| compound | symmetry | system | method | remark | result |
|---|---|---|---|---|---|
| Ag (elemental silver) | Fm-3m | titanium diffusion by exchange with a vacancy, on Ag's site, paired with a vacancy of Ag | optB86b-vdW on r²SCAN geometries | not checked against measurements | migration barrier (in all three dimensions) 0.89 eV; top of the highest hop in which the guest moves (above the lowest guest-vacancy pair) 0.89 eV; solute-vacancy binding energy (positive if they attract) 0.00 eV |
| amorphous phase of Hf2Si2O5N2 | - | reaction Si-O + NH3 → Si-NH2 + H-O of one molecule with one Si-O bond, at one 1.59 Å bond picked for a low transition state, with the attacked Si bonded to 3 O and 1 N, and the leaving O to 1 Si and 1 Hf at an angle of 132° to the bond, in the product | r²SCAN+rVV10 | a learned potential made the glass; other bonds change too | Bader charge of the attacked Si 3.16 e; Bader charge of the leaving O -1.33 e; Bader charge of the molecule's N -1.64 e; Bader charge of the transferred H 0.63 e |